* vanadium tin selenide VSn3Se8 (#164): r²SCAN+rVV10 mean density of states in a window of roughly ±0.4 eV centred on E_F 0.290 states/eV per atom, degree of spin polarisation around E_F 68.87 %, largest local magnetic moment (spin contribution) 1.712 Bohr magnetons
* Hf3ScGe4Sb4 (#42): DFT (PBEsol) mean density of states in a window of roughly ±0.4 eV centred on E_F 0.401 states/eV per atom
* CdSn2Se2Te (#36), on the lattice of PbSn2Se2Te: DFT-LDA mean density of states in a window of roughly ±0.4 eV centred on E_F 0.222 states/eV per atom
* Mn23C6 (Fm-3m), at 1.5 GPa: DFT (PBEsol) (remark: doubtful) mean density of states in a window of roughly ±0.4 eV centred on E_F 1.111 states/eV per atom, degree of spin polarisation around E_F 6.73 %, largest local magnetic moment (spin contribution) 1.772 Bohr magnetons
* ordered Sr0.5Ca0.5Pt3Ga2 (#191): SCAN (remark: doubtful) mean density of states in a window of roughly ±0.4 eV centred on E_F 0.237 states/eV per atom
* AgPAsN (#5), C2 order with 50% unlike pairs: r2SCAN meta-GGA (remark: doubtful: the cells may differ in a second way, such as a distortion that only some of them made, so their differences needn't come from the stated change) mean density of states in a window of roughly ±0.4 eV centred on E_F 0.227 states/eV per atom, energy difference ΔE with respect to the I212121 ordered configuration 108.4 meV atom⁻¹
* intermetallic MgNi8 (#139), spins alternating (001) planes: DFT (PBEsol) mean density of states in a window of roughly ±0.4 eV centred on E_F 2.015 states/eV per atom, largest local magnetic moment (spin contribution) 0.000 Bohr magnetons, ΔE relative to the ferromagnetic (FM) start 19.49 meV per Ni atom
* Mn6Co7 (R-3m): DFT (PBEsol) (remark: doubtful: the run may have ended in a false, metastable or unconverged electronic or spin state) mean density of states in a window of roughly ±0.4 eV centred on E_F 1.474 states/eV per atom, degree of spin polarisation around E_F -3.38 %, largest local magnetic moment (spin contribution) 3.297 Bohr magnetons
* ordered CoAl0.5In0.5O4 (#2), spins ferromagnetic: r2SCAN meta-GGA mean density of states in a window of roughly ±0.4 eV centred on E_F 0.347 states/eV per atom, degree of spin polarisation around E_F -96.59 %, largest local magnetic moment (spin contribution) 0.867 Bohr magnetons
* hafnium palladium bismuth antimonide Hf4Pd4BiSb3 (#42), on the lattice of Hf4Ni4BiSb3: rVV10 mean density of states in a window of roughly ±0.4 eV centred on E_F 0.674 states/eV per atom
* W3TaS2Se4Te2 (#156), P3m1 order with 0% unlike pairs: rev-vdW-DF2 mean density of states in a window of roughly ±0.4 eV centred on E_F 0.292 states/eV per atom
* vanadium titanium hafnium nitride V2Ti3Hf2N7 (#160): r²SCAN+rVV10 mean density of states in a window of roughly ±0.4 eV centred on E_F 0.490 states/eV per atom
* intermetallic CrPt (#123), -3% uniaxial strain along [001]: r2SCAN meta-GGA mean density of states in a window of roughly ±0.4 eV centred on E_F 1.156 states/eV per atom, largest local magnetic moment (spin contribution) 3.140 Bohr magnetons, strain energy 9.016 meV atom⁻¹, tension-positive uniaxial stress -5.970 GPa [observed: unstrained CrPt (CuAu (L1_0) type, P4/mmm): ordered moment = 2.24 μB (for Cr, 298 K, neutron diffraction)]
* intermetallic TaV2Mo3 (#139), on the lattice of TaNb2Mo3: HSE06 hybrid DFT mean density of states in a window of roughly ±0.4 eV centred on E_F 0.795 states/eV per atom
* intermetallic FeIr2Zn (#123), +3% biaxial strain in the (001) plane, other dimensions held: MVS mean density of states in a window of roughly ±0.4 eV centred on E_F 0.672 states/eV per atom, degree of spin polarisation around E_F -5.39 %, largest local magnetic moment (spin contribution) 3.270 Bohr magnetons
* palladium molybdenum oxide PdMoO4 (#13): r2SCAN meta-GGA mean density of states in a window of roughly ±0.4 eV centred on E_F 0.430 states/eV per atom
* VPtAl (P63/mmc), no spin: DFT (PBEsol) mean density of states in a window of roughly ±0.4 eV centred on E_F 1.070 states/eV per atom, total energy referenced to the ferromagnetically initialised calculation 0.26 meV per V atom
* VTi2Si3C6 (#156), +2% uniaxial strain along [11-20]: r²SCAN+rVV10 mean density of states in a window of roughly ±0.4 eV centred on E_F 0.283 states/eV per atom, strain energy 4.276 meV atom⁻¹, tension-positive uniaxial stress 5.933 GPa
* intermetallic SrCa3Pt2Pd (#166), R-3m order with 25% unlike pairs: HISS mean density of states in a window of roughly ±0.4 eV centred on E_F 0.271 states/eV per atom
* magnesium copper oxide MgCuO2 (#67): LAK mean density of states in a window of roughly ±0.4 eV centred on E_F 0.278 states/eV per atom
* intermetallic Pd2Ni (#62), no spin: r2SCAN meta-GGA mean density of states in a window of roughly ±0.4 eV centred on E_F 1.933 states/eV per atom, ΔE relative to the ferromagnetic (FM) start 234.8 meV per Ni atom
* Ti3VC3 (Cmcm): HISS mean density of states in a window of roughly ±0.4 eV centred on E_F 0.281 states/eV per atom
* TiWS2Se2 (#164), +1% biaxial strain in the (0001) plane: DFT-LDA mean density of states in a window of roughly ±0.4 eV centred on E_F 0.308 states/eV per atom
* Pd3Ni3GeSi5 (#99): SCAN mean density of states in a window of roughly ±0.4 eV centred on E_F 0.283 states/eV per atom
* NbPt (Pnma): DFT (PBEsol) mean density of states in a window of roughly ±0.4 eV centred on E_F 0.724 states/eV per atom, arithmetic mean of the Voigt and Reuss shear moduli 70.81 GPa, Hill-averaged Young's modulus 193.6 GPa, Poisson's ratio (Hill) 0.367, longitudinal acoustic velocity (polycrystalline average) 4.784 km s⁻¹, aggregate shear-wave velocity V_S 2.193 km s⁻¹
* copper gallium manganese selenide CuGa4MnSe8 (#160): HSE06 hybrid DFT mean density of states in a window of roughly ±0.4 eV centred on E_F 0.137 states/eV per atom, degree of spin polarisation around E_F 94.93 %, largest local magnetic moment (spin contribution) 4.290 Bohr magnetons
* MnBPb (#11), spins parallel: r2SCAN meta-GGA mean density of states in a window of roughly ±0.4 eV centred on E_F 0.437 states/eV per atom, degree of spin polarisation around E_F -11.09 %, largest local magnetic moment (spin contribution) 3.558 Bohr magnetons
* barium tantalum carbide BaTa4C6 (#123): SG4 mean density of states in a window of roughly ±0.4 eV centred on E_F 0.555 states/eV per atom
* tantalum manganese selenide TaMnSe5 (#11), spins alternating (010) planes: DFT-LDA mean density of states in a window of roughly ±0.4 eV centred on E_F 0.405 states/eV per atom, largest local magnetic moment (spin contribution) 3.156 Bohr magnetons
* intermetallic PdMn (#123): DFT (PBEsol) (remark: doubtful: the run may have ended in a false, metastable or unconverged electronic or spin state) mean density of states in a window of roughly ±0.4 eV centred on E_F 0.544 states/eV per atom, largest local magnetic moment (spin contribution) 3.637 Bohr magnetons [observed: PdMn (CuAuI type, P4/mmm): ordered moment = 4.4 μB (for Mn, 298 K, neutron diffraction)]
* C14H10N4S4 (C2/m): DFT-LDA mean density of states in a window of roughly ±0.4 eV centred on E_F 0.172 states/eV per atom
* In3B3N4As2 (#38): rev-vdW-DF2 (remark: doubtful) mean density of states in a window of roughly ±0.4 eV centred on E_F 0.204 states/eV per atom